First-principles data

At the WC level, a MnFe(1 0 1) slab (No. 123) (thickness t = 11.9 Å) (remark: doubtful) shows a work function of 4.92 eV.

At the DFT (PBEsol) level, the (100) surface of Ir3Rh (I4/mmm) (7.6 Å film) shows a work function of 5.58 eV.

At the DFT-LDA level, the (110) surface of MnFeCo2 (P4mm) (3.4 Å film) shows a work function of 4.66 eV.

At the rev-vdW-DF2 level, a freestanding sheet of GeBi2Te4 (No. 160) (2-layer stack) (remark: doubtful) shows a work function of 4.46 eV.